First-principles data

Calculations on rhombohedral Cr6Co3NiSi2C2 [R-3m] with DFT-r2SCAN yield a calculated band gap of 0.00 eV.
Calculations on MnNb15O11 [P4/mmm] with DFT-r2SCAN yield a calculated band gap of 0.00 eV.
Calculations on monoclinic Ag2CdSiSeS3 [Cm] with DFT-HSE06 yield a calculated band gap of 1.86 eV.
Calculations on BaCdO2 [P4/mmm] with DFT-r2SCAN yield a calculated band gap of 0.00 eV.